compound & symmetry & method & saturation magnetization [T] & electron spin polarisation at ε$_{F}$ [%] \\
\hline
MnTlSe$_{2}$ & R$\bar{3}$m & r²SCAN & 0.49 & 87 \\
MnTl$_{2}$LiI$_{6}$ & P$\bar{1}$ & r²SCAN+U+rVV10 & 0.13 & 85 \\